Computed values

hexagonal MoP, -1% biaxial strain in the (10-10) plane; DFT-PBE; c 3.163 Å; ρ 7.338 g cm⁻³; nearest-neighbor distance averaged over all atoms 2.446 Å; shortest Mo–neighbor distance in the first coordination shell 2.446 Å; longest center-to-vertex distance in the Mo coordination polyhedron 2.454 Å; out-of-plane strain normal to (10-10) 0.814 % [experimental value: unstrained MoP (P-6m2): density = 7.5 g/cm³; unstrained MoP (WC type, hexagonal, P-6m2): a = 3.23, c = 3.207 Å]
SnSi4 in R-3m, +2.4% biaxial strain in the (10-10) plane; DFT-PBE; c 50.77 Å; ρ 3.192 g cm⁻³; nearest-neighbor distance averaged over all atoms 2.437 Å; shortest Sn–neighbor distance in the first coordination shell 2.553 Å; longest center-to-vertex distance in the Sn coordination polyhedron 2.677 Å; out-of-plane strain normal to (10-10) -1.346 %
WMoO6 in P4mm; DFT-PBE (remark: doubtful); c 4.065 Å
CuPt-ordered InGaP2 in R3m, -3.6% biaxial strain in the (10-10) plane; DFT-PBE; c 19.21 Å; ρ 4.545 g cm⁻³; nearest-neighbor distance averaged over all atoms 2.387 Å; shortest Ga–neighbor distance in the first coordination shell 2.327 Å; longest center-to-vertex distance in the Ga coordination polyhedron 2.459 Å; out-of-plane strain normal to (10-10) 2.553 %
Pb2SnTiO6 in P4mm; DFT-PBE (remark: doubtful); c 4.327 Å
NaBiS2 in R-3m, +2% uniaxial strain along [11-20]; DFT-PBEsol; c 20.04 Å; ρ 5.193 g cm⁻³; nearest-neighbor distance averaged over all atoms 2.839 Å; shortest S–neighbor distance in the first coordination shell 2.819 Å; longest center-to-vertex distance in the S coordination polyhedron 2.926 Å; mean ε_trans -0.567 %
NaMoO2 in R-3m, +0.75% biaxial strain in the (11-20) plane; DFT-PBEsol; c 17.84 Å; ρ 6.089 g cm⁻³; nearest-neighbor distance averaged over all atoms 2.163 Å; shortest O–neighbor distance in the first coordination shell 2.120 Å; longest center-to-vertex distance in the O coordination polyhedron 2.309 Å; out-of-plane strain normal to (11-20) -0.421 % [experimental value: unstrained NaMoO2 (α-NaFeO2 type, R-3m): a = 2.92, c = 17.12 Å]
Al4P3As in R3m, -1% uniaxial strain along [11-20]; DFT-PBEsol; c 76.66 Å; ρ 2.732 g cm⁻³; nearest-neighbor distance averaged over all atoms 2.376 Å; shortest Al–neighbor distance in the first coordination shell 2.368 Å; longest center-to-vertex distance in the Al coordination polyhedron 2.453 Å; mean ε_trans 0.260 %
Cd2HfGeO6 in R3; DFT-PBEsol (remark: doubtful); c 13.63 Å; average distance from the Hf site to its 6 nearest neighbors 2.081 Å
Ga4AlN5 in I-4m2, -1.5% biaxial strain in the (100) plane; DFT-PBE; c 22.23 Å; ρ 5.531 g cm⁻³; nearest-neighbor distance averaged over all atoms 1.932 Å; shortest N–neighbor distance in the first coordination shell 1.892 Å; longest center-to-vertex distance in the N coordination polyhedron 1.964 Å; out-of-plane strain normal to (100) 0.827 %
Ni9GaAl2 in P4/mmm, +1% uniaxial strain along [100]; DFT (LDA); c 10.42 Å; ρ 8.495 g cm⁻³; nearest-neighbor distance averaged over all atoms 2.455 Å; shortest Ga–neighbor distance in the first coordination shell 2.458 Å; longest center-to-vertex distance in the Ga coordination polyhedron 2.476 Å; mean ε_trans -0.390 %
PtAuIn2Ge2 in R-3m; DFT-PBE (remark: doubtful); c 24.05 Å
In4PAs3 in R3m, +1.2% uniaxial strain along [11-20]; DFT-r2SCAN; c 41.88 Å; ρ 5.311 g cm⁻³; nearest-neighbor distance averaged over all atoms 2.611 Å; shortest P–neighbor distance in the first coordination shell 2.563 Å; longest center-to-vertex distance in the P coordination polyhedron 2.609 Å; mean ε_trans -0.328 %
Al5Co2MnPtNi in Pm; DFT-PBEsol (remark: doubtful); c 6.573 Å; lattice angle β of the conventional cell 91.47 deg
LiHgC12 in P6/mmm; DFT-PBE (remark: doubtful); c 12.13 Å
MgZn4O5 in I-4m2, -1.5% biaxial strain in the (100) plane; DFT-PBE; c 22.64 Å; ρ 5.002 g cm⁻³; nearest-neighbor distance averaged over all atoms 1.987 Å; shortest Zn–neighbor distance in the first coordination shell 1.993 Å; longest center-to-vertex distance in the Zn coordination polyhedron 2.001 Å; out-of-plane strain normal to (100) 1.383 %
CdHgTe2 in P-4m2, -2% uniaxial strain along [100]; DFT-PBEsol; c 6.577 Å; ρ 6.895 g cm⁻³; nearest-neighbor distance averaged over all atoms 2.809 Å; shortest Hg–neighbor distance in the first coordination shell 2.815 Å; longest center-to-vertex distance in the Hg coordination polyhedron 2.818 Å; mean ε_trans 0.694 %
rutile GeO2 in P42/mnm, +2% uniaxial strain along [100]; DFT-PBEsol; c 2.877 Å; ρ 6.102 g cm⁻³; nearest-neighbor distance averaged over all atoms 1.884 Å; shortest O–neighbor distance in the first coordination shell 1.884 Å; longest center-to-vertex distance in the O coordination polyhedron 1.931 Å; mean ε_trans -0.642 % [experimental value: unstrained GeO2 (rutile, P42/mnm): a = 4.403, c = 2.866 Å; unstrained GeO2 (tetragonal, P42/mnm): density = 6.24 g/cm³]
AgAl in R-3m, -3% uniaxial strain along [1-100]; DFT-PBEsol; c 13.21 Å; ρ 6.938 g cm⁻³; nearest-neighbor distance averaged over all atoms 2.723 Å; shortest Ag–neighbor distance in the first coordination shell 2.723 Å; longest center-to-vertex distance in the Ag coordination polyhedron 2.994 Å; mean ε_trans 1.409 %
Lu2AsPO8 in I-4m2, +0.8% biaxial strain in the (100) plane; DFT-PBEsol; c 6.102 Å; ρ 6.761 g cm⁻³; nearest-neighbor distance averaged over all atoms 1.729 Å; shortest Lu–neighbor distance in the first coordination shell 2.176 Å; longest center-to-vertex distance in the Lu coordination polyhedron 2.397 Å; out-of-plane strain normal to (100) -0.420 %
CsKCl2 in R-3m, at 6 GPa; DFT-PBEsol (remark: doubtful); c 22.51 Å
ZrTi4N5 in I4/m, -2.4% uniaxial strain along [100]; DFT-PBE; c 4.363 Å; ρ 5.842 g cm⁻³; nearest-neighbor distance averaged over all atoms 2.088 Å; shortest Ti–neighbor distance in the first coordination shell 2.047 Å; longest center-to-vertex distance in the Ti coordination polyhedron 2.183 Å; mean ε_trans 0.506 %
FeMg3S8 in R-3, -4.5% biaxial strain in the (11-20) plane; DFT-PBEsol; c 9.745 Å; ρ 3.357 g cm⁻³; nearest-neighbor distance averaged over all atoms 2.203 Å; shortest Fe–neighbor distance in the first coordination shell 2.216 Å; longest center-to-vertex distance in the Fe coordination polyhedron 2.296 Å; out-of-plane strain normal to (11-20) 3.609 %
HfNi2Si2 in I4/mmm, +3% biaxial strain in the (100) plane; DFT-PBEsol; c 9.892 Å; ρ 8.610 g cm⁻³; nearest-neighbor distance averaged over all atoms 2.388 Å; shortest Hf–neighbor distance in the first coordination shell 2.870 Å; longest center-to-vertex distance in the Hf coordination polyhedron 3.188 Å; out-of-plane strain normal to (100) -3.226 %